DFT-LDA gives HfSi2C3 [P3m1] an electron band mass of 0.69 mₑ.
PET-OMAD-S (machine-learned potential) gives GaB3N2As2 [P3m1] a bulk modulus K of 169 GPa.
r2SCAN meta-GGA predicts that MoCrN2 [Pnnm] (remark: doubtful: the cells may differ in a second way, such as a distortion that only some of them made, so their differences needn't come from the stated change) has a density of states within about 0.4 eV of the Fermi energy of 0.577 states/eV per atom.
DFT (PBE) gives Pt3Zr2Se10 [P-3m1] a density of states within about 0.4 eV of the Fermi energy of 0.193 states/eV per atom.
DFT (PBE) gives TiZrSn2O6 [Amm2] (+1.5% biaxial strain in the (001) plane, other dimensions held) a theoretical direct band gap of 2.172 eV.
DFT (PBE) predicts that bcc Pb (remark: doubtful: the cell is unstable against strain in DFT) has an elastic stiffness c11 of 25.70 GPa, an elastic stiffness c12 of 47.10 GPa and an elastic stiffness c44 of 17.59 GPa.
DFT (PBE) predicts that V2PtP2Br2 [C2/m] (+2% uniaxial strain along [100], other dimensions held) has a theoretical energy band gap of 0.00 eV.
DFT (PBEsol) predicts that Sc2TeSe [R-3m] has a density ρ of 5.586 g/cm3, a mean nearest-neighbor separation of 2.736 angstrom, a cell parameter a of 3.947 angstrom, a c lattice constant of 19.59 angstrom and a mean distance d_avg of the 6 nearest atoms from the Sc site of 2.811 angstrom.